Crystal; Symmetry; System; Method; Remark; Result
the reaction Ir(Cp)* → Ir(cyclo[CCHCHCHCH])* + H* on Al/Ir-terminated IrAl(110); -; -; optB88-vdW//rev-vdW-DF2; this method puts whole depositions too far uphill; reaction energy at infinite separation of the adsorbed species 0.33 eV
the aqueous cleavage of the Si-N bond of Si(OH)3-NHSiH3 (a cluster model of silicon nitride) by OH⁻; -; 3 further explicit waters, etchant at 1 mol/L, associative path; PBE0-D3(BJ)/SMD//B3LYP-D4; "this method missed its lab check; the change with temperature is unreliable; ωB97M-V's Si-N barriers are far below those from measured etch rates"; lg(k/s⁻¹) per bond from Eyring theory at 80 °C and c(etchant) = 1 mol/L 3.7
hydroxylated α-cristobalite SiO2(101) with 4.9 single silanols per nm²; -; "reaction O-SiH2(NHtBu)* + H2O + H2O → O-SiH2(OH)* + tBuNH2 + H2O (co-reactant's ligand exchange; following O-H* + SiH2(NHtBu)2 → O-SiH2(NHtBu)* + tBuNH2; the grafted Si is bonded to one O of the surface), cell cross-section 1.63 nm² parallel to the surface"; r2SCAN+rVV10; "this method missed its lab check on barriers; a higher saddle may lie on the way; a lower path may exist"; "activation energy from the adsorbed state 0.83 eV; relative energy of the transition state (zero = separated reactants) -0.43 eV; reverse activation energy from the adsorbed products 0.94 eV; max(E_j − E_i) over all states i and later states j of the reaction path, including the desorbed state 1.24 eV"
dissociation of an isolated CCl4 molecule into CCl3 and Cl⁻ upon capture of a free electron; -; -; CCSD(T)//ωB97X-D3(BJ); not checked against measurements; thermodynamic threshold energy at 0 K -0.62 eV
Rh_1 on Mo(110); -; -; transition-state theory on PBEsol with r2SCAN+rVV10's prefactor; the same calculation in r2SCAN+rVV10 missed its lab check on barriers; "jump rate per path along the easiest diffusion direction at 25 °C 8.8 s⁻¹; jump rate per path along the easiest diffusion direction at 100 °C 1600 s⁻¹; jump rate per path along the easiest diffusion direction at 250 °C 630000 s⁻¹; jump rate per path along the easiest diffusion direction at 400 °C 1.7e+07 s⁻¹"
MgSiO3 in the amorphous state; -; reaction Si-O + NH3 → Si-NH2 + H-O of one molecule with one Si-O bond, for cleavage of one typical 1.62 Å bond between the Si under attack (bound to 4 O) and the departing O (bound to 1 Si and 3 Mg, at 80°, 128° and 139° to that bond); r2SCAN+rVV10; "a learned potential made the glass; other bonds change too; counted from a lower form of the glass"; change in zero-point energy on forming the prereaction complex from the gas-phase molecule and the empty glass 0.17 eV
gas-phase reaction Ni(CH2CHCH2)Cp → Ni + cyclo[CH(CH2CHCH2)CHCHCHCH]; -; -; rev-vdW-DF2//PBE0-D3(BJ); "not checked against measurements; a ground state's spin is unsure"; reaction enthalpy at 298 K 422.2 kJ/mol
2nd intermediate of Ga-As scission in GaAs wet etching (etchant HBr, water solvent, cluster model GaCl2(H2O)-AsH2); -; "3 further explicit waters, etchant at 1 mol/L, its parts already together, a path on which the metal first binds the new group; at this point: with the bond whole and a new group other than water on the metal"; B3LYP-D4/C-PCM; -; "interatomic distance r(Ga-As) for the bond to the departing group 2.470 Å; interatomic distance between Ga and Br in the new bond 2.365 Å; new bond–leaving group bond angle 111 deg"
Al2O3 on Al0.25Ga0.75N(0001); -; "Al atom (bonded to 3 N at 1.88 to 1.91 Å; 1.9 Å from the defect's centre; 6.0 Å into the Al0.25Ga0.75N from the interface at the Ga face (0001) of Al0.25Ga0.75N) at an N vacancy (charge 0; spin moment 1 μB; 6.1 Å into the Al0.25Ga0.75N from the interface at the N face (000-1) of Al0.25Ga0.75N) in a stack"; r2SCAN ΔSCF on HSE06 geometries; "atoms' shifts narrowly missed their lab check; one small model of the interface; the glass has partly ordered; the mean of any spin-split line; includes a move of the unpaired electrons, which photoemission may not show; the frozen core made Al's shifts 12% off in test molecules"; Al 2p binding energy shift referenced to the average in the interior of defect-free Al0.25Ga0.75N 0.11 eV
gas-phase reaction SiBrCl3 → SiCl3 + Br; -; -; RPBE//PBE0-D3(BJ); -; reaction enthalpy at 298 K 332.4 kJ/mol
the aqueous equilibrium [Fe(H2O)6]²⁺ + C3H3N2⁻ ⇌ [Fe(C3H4N2)(OH)(H2O)4]⁺ + H2O; -; ligand, in any protonation state: imidazole; LC-ωPBE-D3(BJ)/SMD//B3LYP-D4 with no outer waters; "the same calculation in ωB97M-V/SMD missed its lab check; the method's mean absolute error on like measurements is 8.8 log units"; binding constant expressed as log10 K at 25 °C 12.9
gas-phase reaction CoCp(cod) + H2 → CoH(cod) + CpH; -; cod: 1,5-cyclooctadiene; ωB97M(2)//PBE0-D3(BJ); "not checked against measurements; far from the other functionals; a ground state's spin is unsure"; reaction enthalpy at 298 K 402.6 kJ/mol
gas-phase proton-transfer reaction SiH2Cl2 + H2O2 → SiHCl2OOH + H2; -; -; r2SCAN-D4//ωB97X-D3(BJ); -; enthalpy of reaction at 298 K -95.2 kJ/mol
otherwise H-covered Si(001)-2×1, with one P atom in the nearest like top site that isn't bonded to the site; -; reaction Ge2H6(g) → GeH3* + GeH3* (dissociative adsorption) at the two atoms of one dimer (bare Si and bare Si), no H on P, 2.36 nm² cell; r2SCAN+rVV10; -; "zero-point vibrational contribution to ΔE_ads in the pre-reaction state 0.01 eV; zero-point energy correction to the reaction energy from the separated reactants to the product 0.03 eV"
cleavage of the SiH2-Si backbond by HF2⁻ in water on an edge of the H-capped Si10 cage model of Si(100); -; 3 extra explicit H2O, [etchant] = 1 M, associative pathway; ωB97M-V/C-PCM//B3LYP-D4; "this method missed its lab check; rough, as its top isn't a saddle; B3LYP-D4 and ωB97M-V disagree, so the saddle may be misplaced"; "effective activation Gibbs energy at 25 °C (maximum rise above the lowest preceding minimum, reactants included) 93.8 kJ/mol; lg(k/s⁻¹) per bond from Eyring theory at 25 °C and c(etchant) = 1 mol/L -3.6"
the gas-phase reaction Si(CH3)3(NHSi(CH3)3) + cyclo[CH2SiH2CH2SiH2] → Si(CH3)3(CH2SiH2CH2SiH2NHSi(CH3)3); -; "second reactant: a molecular model of a carbosilane ring of two Si; surface modeled: a low-k organosilicate"; PW6B95-D3(BJ)//ωB97X-D3(BJ); not checked against measurements; enthalpic barrier at 298 K from infinitely separated reactants along the singlet reaction path 149.6 kJ/mol
gas-phase reaction [Zn(OMe)2]2 → 2 Zn(OMe)2; -; -; r2SCAN-D4//PBE0-D3(BJ); not checked against measurements; heat of dissociation at 298 K 162.2 kJ/mol
amorphous Al2O3 with 7.2 OH per nm²; -; "reaction O-H* + MoO2Cl2 → O-MoO2Cl* + HCl at a full inhibitor layer of 1,3-diisopropylimidazol-2-ylidene (bound by IiPr → IiPr*; 0.9 per nm²), 1.11 nm² cell, gas at 10 Pa"; transition-state theory on rev-vdW-DF2//r2SCAN+rVV10; "not checked against measurements; one patch of a glass that a learned potential made; the slab has a lower form; with estimated vibrations"; "Arrhenius activation energy of the reaction from the adsorbed state at 400 °C 0.69 eV; log10 of the surface reaction rate constant relative to the adsorbed state, k in s⁻¹, T = 400 °C 8.0; lg(k_rev/s⁻¹), T = 400 °C 7.5; E_a for desorption of the gaseous product (Arrhenius, 400 °C) 0.62 eV; log10(k_des/s⁻¹) of the gaseous product at 400 °C 10.6; log10 of the reaction probability per impingement at T = 400 °C 0.0"
In dangling bond (backed by two As and one O) with added Cl near the interface of HfO2 on In-terminated InAs(001); -; d = 0.2 Å into InAs, measured from interface 1 (HfO2 on the upper, cation-terminated (001) face of InAs); HISS; "one site in one model; shallow levels aren't counted; a lower structure may be missing; the passivant also bonds to other atoms"; stable charge state for E_F from E_V to E_C in InAs 0.00 e
amorphous oxide with a metal composition of In:Ga:Zn = 3:1:2; -; "O atom (bonded to 2 In and 1 Zn; 3.80 Å from the defect) at an O vacancy holding one H (charge +1; as H on metal; the missing O was bonded to 3 In and 1 Zn; nearest metals Zn at 1.7 Å, In at 2.2 Å, In at 2.5 Å, In at 2.6 Å and In at 3.4 Å)"; HSE06 on r2SCAN geometries; "such values missed their lab check; a learned potential made the glass; includes a lasting rearrangement of the glass"; ¹⁷O C_Q 5.79 MHz
gas-phase reaction Ti(tBu)Cl3 → TiCl3 + tBu; -; -; r2SCAN-D4//PBE0-D3(BJ); -; bond dissociation enthalpy (BDE) at 298 K 191.8 kJ/mol
aqueous Sn(OH)3-OSn(OH)3 + HBr reaction (Sn–O cleavage, SnO2 cluster model); -; via initial addition of the incoming ligand to the metal, 1 M etchant as a preformed complex, 3 added explicit waters; r2SCAN-D4/SMD//B3LYP-D4; "this method missed its lab check; the metal has fewer neighbors than in many solids, so may react far more easily than its film; the metal may hold too few waters; ωB97M-V's barriers on metals are below measured ones; forms with a further bridge, which can be much lower, were left out"; "effective activation Gibbs energy at 25 °C (maximum rise above the lowest preceding minimum, reactants included) 47.7 kJ/mol; log10 of the Eyring rate constant per bond (s⁻¹) at 25 °C and 1 M preassociated etchant 4.4"
rhodium cluster (n = 4) on a bare NiAl(110) substrate; -; lowest-energy geometry found, no chemical reaction with the support; r2SCAN+rVV10; "this method missed its lab check; a larger cell may hold a lower, longer shape"; "binding energy per atom relative to isolated adatoms (positive = bound) 0.33 eV; detachment energy of one atom to an isolated adatom 0.40 eV; energy per atom relative to the bulk metal 0.85 eV; per-atom atomization energy of the supported cluster, to free atoms and the bare surface 4.94 eV; ΔE of fission into supported clusters of size 2 and 2 0.64 eV"
the aqueous cleavage of the B-O bond of [BF(OH)2-OH]⁻ by HF; -; 3 further explicit waters, etchant at 1 mol/L, dissociative path; r2SCAN-D4/SMD//B3LYP-D4; this method missed its lab check; "G(reactant complex) − G(separated reactants) at 25 °C -5.6 kJ/mol; Gibbs energy of the first transition state relative to the separated reactants (B-O breaks, 25 °C) 17.9 kJ/mol; Gibbs energy of the reaction intermediate referenced to the infinitely separated reactants (after bond scission, with no group in its place, 25 °C) -16.3 kJ/mol; Gibbs free energy of TS2 (B–F bond formation) relative to the separated reactants at 25 °C 16.1 kJ/mol; product-complex free energy at 25 °C, referenced to the free reactants -23.9 kJ/mol"
trimolybdenum silicide; Pm-3n, #223; native Mo interstitial, most stable open-site configuration found, dumbbells excluded; r2SCAN + dilute-defect thermodynamics; not checked against measurements; "apparent defect formation energy at 300 °C, stoichiometric composition 7.89 eV; apparent activation energy of defect formation at 300 °C for a 0.2 at.% Mo excess 7.41 eV; apparent activation energy of defect formation at 300 °C for a 0.2 at.% Si excess 8.37 eV"
low-k organosilicate glass (SiCOH) with a 1:1 CH3:Si ratio (Si22C22O33H66 supercell); -; reaction Si-CH3 + H2O → Si-OH + CH4 of one molecule with one Si-CH3 bond, at a typical Si–C linkage of 1.84 Å, target Si bonded to 3 O and 1 C, leaving C to 3 H and 1 Si, with Si–C–X angles of 109°, 112° and 112°; r2SCAN+rVV10; "this method missed its lab check on reaction energies; the glass is a bond-switching model"; "reaction free energy ΔG (T = 25 °C, p = 1 bar for each gas, byproduct desorbed into the gas) -1.15 eV; reaction free energy ΔG (T = 400 °C, p = 1 bar for each gas, byproduct desorbed into the gas) -1.09 eV; reaction free energy ΔG (T = 900 °C, p = 1 bar for each gas, byproduct desorbed into the gas) -0.99 eV"
aluminum nitride; -; N on the Al site, charge +3, spin 1/2, about Cs symmetry, nucleus: Al with 4 N at 1.86 to 1.89 Å, 1.88 Å from the atom with the most spin, mean of 2 alike; PBEsol on HSE06 geometries; -; "²⁷Al C_Q -3.91 MHz; Voronoi spin population of the atom 0.002 electrons"
CoCp2 adsorbed on bare Ru(0001); -; not dissociated, surface concentration 0.99E14 cm-2; rev-vdW-DF2; the same calculation in r2SCAN+rVV10 missed its lab check; adsorbate binding energy E_b (more negative = stronger binding) -1.71 eV
amorphous In-Ga-Zn oxide (In:Ga:Zn = 5:1:3); -; "In atom (bonded to 6 O; to 5 O without the defect; 3.40 Å from the defect) at interstitial H (charge -1; as H on metal; nearest metals In at 1.8 Å, Ga at 2.0 Å, Ga at 2.6 Å, Zn at 2.8 Å and In at 3.4 Å)"; LAK on r2SCAN geometries; "such values missed their lab check, which had only other elements; a learned potential made the glass; usually not the lowest form at this charge"; ¹¹⁵In C_Q 246 MHz
polar orthorhombic (Pca21) HfO2 with Ca on 3.12% of the cation sites and compensating vacancies on 1.56% of the O sites; -; (001) film at -2% biaxial strain, one quasi-random Hf31CaO63 cell, single domain, axis 1 the long one and 3 along the polarization as counted from fluorite; r2SCAN+rVV10; not checked against measurements; "piezoelectric tensor component e33 -0.76 C/m²; piezoelectric tensor component e31 -0.69 C/m²; piezoelectric tensor component e32 -1.50 C/m²; piezoelectric tensor component e15 -0.01 C/m²; piezoelectric tensor component e24 0.71 C/m²"
amorphous oxide with a metal composition of In:Ga:Zn = 1:3:6; -; "O vacancy (charge +1; the missing O was bonded to 4 Zn; nearest metals Zn at 1.8 Å, Zn at 2.1 Å, Zn at 2.7 Å, Zn at 2.8 Å and Ga at 3.5 Å)"; r2SCAN; "not checked against measurements; a learned potential made the glass; this form is never the stable one in HSE06"; "square root of the second central moment of the full EPR spectrum due to In, Ga and H hyperfine interactions 13.4 mT; standard deviation of the complete electron paramagnetic resonance line shape from hyperfine coupling to all indium, gallium and hydrogen nuclei but the single largest contributor 6.0 mT; participation ratio P of the spin distribution (~150-atom cell, whole cell = 1) 0.052"
vacant O site with H and F introduced, near the interface of amorphous Al2O3 on amorphous InGaZnO4; -; a-InGaZnO4 side of interface 2, d = 0.7 Å; r2SCAN; "one site in one model; shallow levels aren't counted"; thermodynamically stable charge state for all Fermi levels in the gap of amorphous InGaZnO4 2 e